DFT results

Calculations on a neutral vacancy on the tin sublattice in a sheet of NbSn2S6 (36-atom host supercell) with GGA-PBEsol yield a work function φ of 6.46 eV. With HSE06 hybrid DFT, we obtain for the (10-10) face of Ti2Ni3Cu3 (space group R32) (3.9-Å-thick slab) a work function φ of 3.92 eV. Calculations on the (11-20) surface of CoCuAl3 (space group R3m) (8.2 Å film) with GGA-PBEsol yield a work function φ of 4.10 eV. With GGA-PBEsol, we obtain for the (1 1 0) face of Pt3AuZn2 (space group P4/mmm) (10.1-Å-thick slab) a work function φ of 5.11 eV. Calculations on the (1 0 0) face of PtAu (space group Cmmm) (9.7-Å-thick slab) with HSEsol yield a work function φ of 5.12 eV. With HSEsol, we obtain for the (1 0 1) face of MgHf2Ir3 (space group P4/mmm) (12.0-Å-thick slab) a work function φ of 3.57 eV. Calculations on the (0 1 0) face of CoPTe (space group P21/c) (11.5-Å-thick slab) with GGA-PBEsol yield a work function φ of 4.81 eV. With GGA-PBEsol, we obtain for the (1 1 0) face of Co8Si (space group I4/mmm) (15.6-Å-thick slab) a work function φ of 4.88 eV.